Formula	System	Theory	Remark	Principal ¹⁷⁷Hf hyperfine value (smallest in size) [MHz]	Principal ¹⁷⁷Hf hyperfine value (middle in size) [MHz]	Principal ¹⁷⁷Hf hyperfine value (largest in size) [MHz]
monoclinic HfO₂	complex formed by Hf-site Sr and O-site S, charge -1, spin 1/2, on the O site with 3 Hf at a mean 2.08 Å, about C1 symmetry, nucleus: Hf with 6 O at 2.02 to 2.21 Å and 1 S at 2.49 Å, 2.49 Å from the atom with the most spin	HSE06 hybrid DFT	this charge is never the stable one; the isotropic part lacks core polarization	-10.9	-12.0	-13.5